With mBEEF, we obtain for Ba$_{4}$SbBr$_{5}$ [C2/m, No. 12] (remark: doubtful: it includes the strain energy of another functional's geometry) a formation energy per atom of -2.26 eV per atom.
Calculations on Ti3VS8 [Immm] with MACE-MPA-0 (machine-learned potential) yield a formation energy per atom of -1.04 eV per atom.
Calculations on MgZr$_{2}$In [I4/mmm, No. 139] with HSE (remark: doubtful: it includes the strain energy of another functional's geometry) yield a formation energy per atom of -0.21 eV per atom.
With r2SCAN+D3(BJ), we obtain for a sheet of Ti$_{2}$Mo$_{3}$S$_{10}$ [Cm, No. 8] (1 ML) a formation energy per atom of -1.09 eV per atom.